First-principles data

rhombohedral Ru4Ge3Sn (space group R3, #146), (0001) biaxial strain, ε = +2.4% | DFT-PBEsol | strain energy Es: 17.14 meV/atom | mean biaxial stress (tension positive): 7.785 GPa
tetragonal Sr2TiSnO6 (space group P4/mmm, #123), uniaxial strain ε = -0.5% along [100] | DFT-PBEsol | strain energy Es: 0.285 meV/atom | axial stress under uniaxial loading (tensile positive): -1.270 GPa